First-principles data

Calculations on In8P4As3Sb in P3m1 with LDA yield an atomic volume of 27 Å³ per atom.
With LDA, we obtain for Li<sub>3</sub>RhO<sub>4</sub> in Cmmm, No. 65 (+2% biaxial strain in the (010) plane) a net magnetization of 0.0 μB per atom.
Calculations on RuPtGa2 in P4/mmm with LDA yield an atomic volume of 14 Å³ per atom.
Calculations on SrHg<sub>2</sub>In<sub>2</sub> in I4/mmm, No. 139 with HSE12s yield a lowest zone-center optical phonon frequency (negative if imaginary) of 36.55 1/cm.